r²SCAN predicts that a neutral Pd monovacancy (V_Pd) in CsCl-type BePd (Pd-rich) has a defect formation energy of 2.0 eV.
HSE06 predicts that orthorhombic Sr3TeO4I2 (space group Amm2, no. 38) has a calculated least direct gap of 4.59 eV and a calculated band gap with spin-orbit coupling of 4.17 eV.
r²SCAN predicts that tetragonal In3CuSb2Te2 (space group P-4m2, no. 115) has a volume of 33 Å³/atom.
r²SCAN gives a neutral Ag monovacancy (V_Ag) in cubic TaAg3Se4 (space group P-43m, no. 215) (Ag-rich) a defect formation energy of 0.9 eV.
r²SCAN+rVV10 predicts that rhombohedral Cr2PbK2O8 (space group R-3m, no. 166) has a mean electron mass of 1.99 m_e.
the study of a defect (r²SCAN, along one configuration coordinate) predicts that a substitutional Bi impurity at the Si site (Bi_Si) in monoclinic Be2Si2As3P (space group C2, no. 5) has a width of the defect's emission band at half its height, at 300 K of 0.22 eV and a defect's Huang-Rhys factor of 4.1.
r²SCAN gives monoclinic ZrHf3N2 (space group C2/m, no. 12) a density of 11.52 g/cm³, an energy above competing phases of 9 meV/atom, a cohesive energy of 7.08 eV/atom and a states at Fermi level of 0.73 per eV per atom.
r²SCAN gives tetragonal Pd5Ca6 (space group I4/mmm, no. 139) a net moment of 0.0 μB/atom.